{"compound": "(Y, Ta) co-doped SrTiO3 perovskite (1 Y and 1 Ta on Ti sites per 8 f.u.)", "system": "lowest-energy configuration found, zero stress, space group P1, pseudocubic axes a ≤ b ≤ c, single-domain response at 0 K and constant strain", "method": "r2SCAN+rVV10 with PBEsol's Born charges and ε∞", "remark": "this method missed its lab check; seems to include a switch that may be irreversible; the cell is polar, so this may be a frozen ferroelectric's response; omits the quantum motion that keeps real SrTiO3 non-polar", "large-signal permittivity along b over ±1 MV/cm": 218, "ΔPb at 1 MV/cm (stiffer polarity) [μC cm⁻²]": 5.42, "energy storage density at 1 MV/cm along b, in the stiffer direction [J/cm³]": 2.48, "induced polarisation along the b axis at 1 MV/cm (softer polarity) [μC cm⁻²]": 33.00, "b-axis energy storage density (ESD) at 1 MV/cm in the softer sense [J/cm³]": 2.73}
{"compound": "RP Sr4Ti3O10", "system": "(001) film at 0% biaxial strain, space group Cmce, the ideal Ruddlesden-Popper cell's axes a ≤ b, single domain at 0 K and fixed strain", "method": "DFT (LDA)", "remark": "the same calculation in r2SCAN+rVV10 missed its lab check", "through-thickness large-signal dielectric constant κ for a ±1 MV/cm field swing": 35.5, "change in out-of-plane polarization from 0 to 1 MV/cm [μC cm⁻²]": 3.05, "electrostatic energy density stored at 1 MV/cm along the film normal [J/cm³]": 1.53}
{"compound": "perovskite LaLuO3", "system": "(001) film at +2% biaxial strain, space group P21/m, pseudocubic axes a ≤ b, single domain at 0 K and fixed strain", "method": "r2SCAN+rVV10 with PBEsol's Born charges and ε∞", "remark": "not checked against measurements", "through-thickness large-signal dielectric constant κ for a ±1 MV/cm field swing": 25.8, "change in out-of-plane polarization from 0 to 1 MV/cm [μC cm⁻²]": 2.19, "electrostatic energy density stored at 1 MV/cm along the film normal [J/cm³]": 1.10}
{"compound": "anatase phase of TiO2", "system": "stress-free, space group I41/amd, the ideal anatase cell's axes a ≤ b, single domain at 0 K and fixed strain", "method": "r2SCAN+rVV10 with PBEsol's Born charges and ε∞", "remark": "this method missed its lab check", "large-signal permittivity along b over ±1 MV/cm": 57.3, "field-induced polarization along b at 1 MV/cm [μC cm⁻²]": 4.98, "ESD at 1 MV/cm along b [J/cm³]": 2.48}
{"compound": "perovskite SrTiO3:Hf (5 Hf_Ti per 8 f.u.)", "system": "single SQS cell clamped at its stress-free shape and volume, P1 space group, pseudocubic setting with a ≤ b ≤ c, one domain, T = 0 K", "method": "r2SCAN+rVV10 with PBEsol's Born charges and ε∞", "remark": "not checked against measurements; the cell is polar, so this may be a frozen ferroelectric's response; omits the quantum motion that keeps real SrTiO3 non-polar", "c-axis large-signal dielectric constant κ for a ±1 MV/cm field swing": 49.4, "induced dipole moment per unit volume at 1 MV/cm along +c or −c, whichever is dielectrically stiffer [μC cm⁻²]": 4.28, "volumetric energy density stored at a c-axis bias of 1 MV/cm of the stiffer polarity [J/cm³]": 2.14, "induced polarization P_ind at E = 1 MV/cm (along c, softer polarity) [μC cm⁻²]": 4.29, "energy stored per unit volume at 1 MV/cm with the field along c in the more easily polarised sense [J/cm³]": 2.14}
{"compound": "perovskite BaTiO3:Ca (7 Ca_Ba per 8 f.u.)", "system": "one quasi-random cell, stress-free, space group Pm, pseudocubic axes a ≤ b ≤ c, single domain at 0 K and fixed strain", "method": "DFT-PBEsol", "remark": "the same calculation in r2SCAN+rVV10 missed its lab check; seems to include a switch that may be irreversible; the cell is polar, so this may be a frozen ferroelectric's response", "dielectric constant along a between fields of ±1 MV/cm": 278, "electric-field-induced polarisation in the a direction at 1 MV/cm [μC cm⁻²]": 24.53, "energy storage density (ESD) for a field of 1 MV/cm parallel to a [J/cm³]": 10.80}
{"compound": "anatase cell of 8 TiO2 units with 2 In and 1 Mo occupying Ti positions", "system": "energetically most favorable arrangement found, stress-free cell (P1), referred to ideal anatase axes with a ≤ b, mechanically clamped single-domain response at 0 K", "method": "DFT (LDA)", "remark": "the same calculation in r2SCAN+rVV10 missed its lab check; seems to include a switch that may be irreversible; the cell is polar, so this may be a frozen ferroelectric's response", "dielectric constant along a between fields of ±1 MV/cm": 87.4, "a-axis polarisation induced by a field of 1 MV/cm in the less polarisable sense [μC cm⁻²]": 4.35, "energy stored per unit volume at 1 MV/cm along a, in the less easily polarised sense [J/cm³]": 1.99, "P_ind at 1 MV/cm along the more polarizable of +a and −a [μC cm⁻²]": 10.95, "stored energy density at 1 MV/cm along a (softer field polarity) [J/cm³]": 2.54}
{"compound": "rutile-structured TiO2", "system": "(110) film clamped to the lattice of RuO2, space group Cmm2, the ideal rutile cell's axes a ≤ b, single domain at 0 K and fixed strain", "method": "r2SCAN+rVV10 with PBEsol's Born charges and ε∞", "remark": "this method missed its lab check; the cell is polar, so this may be a frozen ferroelectric's response; undoped rutile TiO2 comes out much too soft", "through-thickness large-signal dielectric constant κ for a ±1 MV/cm field swing": 176, "change in out-of-plane polarization from 0 to 1 MV/cm [μC cm⁻²]": 15.52, "electrostatic energy density stored at 1 MV/cm along the film normal [J/cm³]": 7.73}
{"compound": "8-formula-unit CaTiO3 perovskite supercell with 1 La substituted for Ca and 1 Al for Ti", "system": "single SQS cell clamped at its stress-free shape and volume, P1 space group, pseudocubic setting with a ≤ b ≤ c, one domain, T = 0 K", "method": "r2SCAN+rVV10 with PBEsol's Born charges and ε∞", "remark": "this method missed its lab check; the cell is polar, so this may be a frozen ferroelectric's response; r2SCAN+rVV10 overestimates undoped CaTiO3's permittivity", "large-signal permittivity along b over ±1 MV/cm": 137, "ΔPb at 1 MV/cm (stiffer polarity) [μC cm⁻²]": 11.40, "energy storage density at 1 MV/cm along b, in the stiffer direction [J/cm³]": 4.42, "induced polarisation along the b axis at 1 MV/cm (softer polarity) [μC cm⁻²]": 12.73, "b-axis energy storage density (ESD) at 1 MV/cm in the softer sense [J/cm³]": 4.84}
{"compound": "rutile cell of 12 TiO2 formula units with 2 Ti replaced with Lu and 1 O atom removed", "system": "lowest arrangement found, stress-free, space group Pm, the ideal rutile cell's axes a ≤ b, single domain at 0 K and fixed strain", "method": "r2SCAN+rVV10 with PBEsol's Born charges and ε∞", "remark": "this method missed its lab check; the rutile cell can't hold a distortion that may lower it; the cell is polar, so this may be a frozen ferroelectric's response; undoped rutile TiO2 comes out much too soft", "c-axis large-signal dielectric constant κ for a ±1 MV/cm field swing": 59.5, "induced dipole moment per unit volume at 1 MV/cm along +c or −c, whichever is dielectrically stiffer [μC cm⁻²]": 4.40, "volumetric energy density stored at a c-axis bias of 1 MV/cm of the stiffer polarity [J/cm³]": 2.16, "induced polarization P_ind at E = 1 MV/cm (along c, softer polarity) [μC cm⁻²]": 5.97, "energy stored per unit volume at 1 MV/cm with the field along c in the more easily polarised sense [J/cm³]": 3.22}
{"compound": "perovskite SrTiO3 with 4 Zr for Ti in 8 formula units", "system": "one quasi-random cell, stress-free, space group Cc, pseudocubic axes a ≤ b ≤ c, single domain at 0 K and fixed strain", "method": "r2SCAN+rVV10 with PBEsol's Born charges and ε∞", "remark": "this method missed its lab check; seems to include a switch that may be irreversible; the cell is polar, so this may be a frozen ferroelectric's response; omits the quantum motion that keeps real SrTiO3 non-polar", "dielectric constant along a between fields of ±1 MV/cm": 134, "a-axis polarisation induced by a field of 1 MV/cm in the less polarisable sense [μC cm⁻²]": 5.27, "energy stored per unit volume at 1 MV/cm along a, in the less easily polarised sense [J/cm³]": 2.49, "P_ind at 1 MV/cm along the more polarizable of +a and −a [μC cm⁻²]": 18.25, "stored energy density at 1 MV/cm along a (softer field polarity) [J/cm³]": 4.42}
{"compound": "rutile-structured TiO2", "system": "single-domain (111) film, 50% of the misfit to MoO2 accommodated elastically, C2/c structure, referred to ideal rutile axes a ≤ b, 0 K, constant-strain conditions", "method": "r2SCAN+rVV10 with PBEsol's Born charges and ε∞", "remark": "this method missed its lab check; undoped rutile TiO2 comes out much too soft", "through-thickness large-signal dielectric constant κ for a ±1 MV/cm field swing": 165, "change in out-of-plane polarization from 0 to 1 MV/cm [μC cm⁻²]": 14.54, "electrostatic energy density stored at 1 MV/cm along the film normal [J/cm³]": 6.99}